DFT results

Crystal; Case; Theory; Remark; Voronoi spin population of the atom [electrons]; Atomic d spin population ρ_d (PAW sphere) [electrons]
m-HfO2; Ba-vacancy pair (Ba_Hf–V_O), charge +1, spin 1/2, on the O site with 3 Hf at a mean 2.08 Å, about C1 symmetry, nucleus: Hf with 7 O at 2.01 to 2.27 Å, 4.07 Å from the atom with the most spin; HSE; this charge is never the stable one; 0.002; 0.001